First-principles data

At the MACE-MPA-0 (machine-learned potential) level, a neutral Y-on-Cu antisite in CaYCu2Ge2 [P-3m1] (24-atom cell, from the pure elements) (remark: doubtful: it relaxed to a cell whose proportions differ from the given one's by over 8%) shows an E_f of 0.61 eV.
At the r2SCAN+SOC level, Sc_Au^× (8-fold site) in Sc-Au-In compound Sc4Au3In [R-3m] (32-atom cell, from the pure elements) shows an E_f of 2.41 eV.
At the LDA level, a neutral Ir-on-Si antisite in Ir3NiSi2 [P-4m2] (24-atom cell, from the pure elements) (remark: doubtful: it includes the strain energy of another functional's geometry) shows an E_f of 3.78 eV.
At the r2SCAN+D3(BJ) level, O_i^× in ordered SnS1.5Te0.5 [P1] (24-atom cell, from the pure elements) shows an E_f of -1.13 eV.
At the r2SCAN+D3(BJ) level, V_Cu^× in CuI2O6 [P21/m] (36-atom cell, from the pure elements) shows an E_f of 3.76 eV.
At the GGA-PBEsol level, a neutral Mo interstitial in Hf5MoSi4 [P4/m] (30-atom cell, from the pure elements) shows an E_f of 4.30 eV.
According to r2SCAN+D3(BJ), V_Ge^× in Zn2GeO4 (zinc germanate) [R-3] (42-atom cell, from the pure elements) has an E_f of 10.27 eV.
At the SevenNet-0 (machine-learned potential) level, a neutral Se-on-Hg antisite in Cd3HgSe2Te2 [Amm2] (32-atom cell, from the pure elements) shows an E_f of 0.86 eV.
At the LDA level, a neutral Se vacancy (next to 6 Sc) in ScSbSeTe2 [C2/m] (30-atom cell, from the pure elements) (remark: doubtful: it includes the strain energy of another functional's geometry) shows an E_f of 4.17 eV.
At the r²SCAN level, V_In^× (site 3 of 3) in In3Ga3AsSb5 [P3m1] (36-atom cell, from the pure elements) shows an E_f of 2.10 eV.
At the r2SCAN+D3(BJ)-ATM level, a neutral Ta vacancy in KTaN2 [I-42d] (32-atom cell, from the pure elements) shows an E_f of 14.17 eV.
According to LDA, a neutral Sc-on-Mg antisite in Mg2ScZn9 [C2/m] (36-atom cell, from the pure elements) (remark: doubtful: it includes the strain energy of another functional's geometry) has an E_f of -1.24 eV.
According to PET-MAD-S 1.6 (machine-learned potential), V_Pd^× in Sr-Pd-Ga compound Sr3PdGa3 [P-1] (28-atom cell, from the pure elements) has an E_f of 2.11 eV.
According to PET-OMat-S (machine-learned potential), V_Te^× (site 1 of 2) in Hf3SSe3Te2 [P3m1] (36-atom cell, from the pure elements) (remark: doubtful: it includes the strain energy of another functional's geometry) has an E_f of 2.46 eV.
At the HSE level, Pd_Hg^× in rubidium palladium mercury chloride (Rb2PdHg2Cl8) [C2/m] (26-atom cell, from the pure elements) shows an E_f of 0.55 eV.
According to r²SCAN, In_N^× in magnesium indium nitride (Mg6In2N) [Fm-3m] (72-atom cell, from the pure elements) (remark: doubtful) has an E_f of 3.92 eV.